Q: What does DFT-HSE06 give for oxygen interstitial near the heterointerface of an amorphous SiO2 film on amorphous InGaZnO4 (1.2 Å into the amorphous InGaZnO4 from interface 1, bonded to 1 In + 1 O at charge +2, bonded to 2 Ga + 1 In at charge -2) (remark: one site in one model; shallow levels aren't counted; includes a wider rearrangement of the stack; the defect moves or rebonds away from this site)?
A: The energetically favored charge state with the Fermi level at the top of the valence band of amorphous InGaZnO4 is 2 e and the stable charge state with the Fermi level at the conduction band minimum of a-InGaZnO4 is -2 e.